Calculated properties

C (carbon) (space group Fd-3m, no. 227), defect pair of interstitial H and a vacancy (H_{i}–V_{C}), in its lowest form at each charge / r2SCAN / Ω_rel for q = -1 with E_F at the valence-band maximum: 2.1 Å3 / relaxation volume (charge state -1, electron reservoir at the CBM): 1.3 Å3 / slope of defect formation energy vs. (001) biaxial tensile strain, charge state -1, Fermi level at VBM: -106 meV/% / minimum ∂E_form/∂ε over orientations, uniaxial tension along [110] with lateral relaxation, charge state -1, Fermi level at E_v: -80 meV/% / max. dE_f/dε over orientations (uniaxial stress ∥ [110], tensile ε > 0, q = -1, E_F = E_VBM): -25 meV/%
monoclinic ZrO2 (space group P21/c), Os on Zr's site, net spin 1 μB at charge +3 and 2 μB at charge +2 / DD-r²SCAN (remark: such values missed their lab check) / vertical emission energy for radiative electron capture at charge state +3: 4.21 eV / vertical optical ionization energy, electron to the conduction band, initial charge state +2: 5.97 eV